Calculated properties

1. initially unpassivated rhodium (111) surface with nitrogen adsorbed to an areal density of 8.0 atoms/nm², reaction N(g) → N(surface), simulation cell with a 0.75 nm² cross-section parallel to the surface: rev-vdW-DF2//r2SCAN+rVV10 (remark: r2SCAN+rVV10 missed its lab check; r2SCAN+rVV10's magnetism here may be an artefact) mean reaction energy between zero coverage and this coverage -5.16 eV
2. germanium (100)-(2×1) with a single hydrogen on each dimer atom, after adsorbing 0.8 HCl per square nanometre, reaction HCl(g) → HCl(surface, split or whole), simulation cell with a 1.28 nm² cross-section parallel to the surface: r2SCAN+rVV10 (remark: this method missed its lab check on metals; a rebuilt layer, which a real surface needn't reach) mean reaction energy between zero coverage and this coverage -0.69 eV
3. bare buckled-dimer Si(100), p(2×2) cell, following sulfur adsorption to 1.7 × 10¹⁴ cm⁻², reaction 1/2 S2(g) → S(surface), simulation cell with a 1.18 nm² cross-section parallel to the surface: r2SCAN+rVV10 (remark: this method missed its lab check on metals) mean reaction energy between zero coverage and this coverage -2.55 eV, ΔE$_{r}$ averaged over the coverage interval starting at 0.8 nm⁻² and ending at this coverage -2.54 eV
4. initially unpassivated ruthenium (10-10) surface with fluorine adsorbed to an areal density of 4.4 atoms/nm², reaction 1/2 F2(g) → F(surface), simulation cell with a 0.92 nm² cross-section parallel to the surface: rev-vdW-DF2//r2SCAN+rVV10 (remark: r2SCAN+rVV10 missed its lab check; its electronic state is in doubt; r2SCAN+rVV10's magnetism here may be an artefact) mean reaction energy between zero coverage and this coverage -3.36 eV, ΔE$_{r}$ averaged over the coverage interval starting at 2.2 nm⁻² and ending at this coverage -3.35 eV